At the r2SCAN+rVV10, for the best-conducting or the mean polarisation level, Cs$_{2}$InTe$_{2}$Se$_{2}$ (P-4m2) shows an energy of the first plasmon for the polarisation of highest conductivity or averaged over polarisations of 2.51 eV.